Computed values

TASK on r2SCAN+rVV10 geometries run on short-circuited Pt(111)/Hf₀.₅Zr₀.₅O₂(111)/Pt(111) capacitor with the film in the ferroelectric Pca2_1 phase, 6 cation planes thick, ordered alloy, fcc Pt strained to fit the film, abrupt single-domain model, polarization counted from cubic fluorite, with Nb in place of all the outermost cations and 1/2 O added for each outermost cation at its top interface, polarized away from the top interface (remark: not checked against measurements; an electrode reconstructed; an electrode reconstructed in the reference capacitor) finished: n-type Schottky barrier shift at the top interface with respect to the stoichiometric case = -0.57 eV
PBEsol on r2SCAN+rVV10 geometries run on a shorted capacitor of wurtzite AlN (0001) between Ti-ended TiN(111) electrodes, 8 cation planes thick, rock-salt TiN strained to fit the film, abrupt single-domain model, with 1/3 N removed for each outermost cation at its top interface, polarized toward the top interface (remark: not checked against measurements; sensitive to spin; sensitive to spin in the reference capacitor) finished: n-type Schottky barrier shift at the top interface with respect to the stoichiometric case = -0.59 eV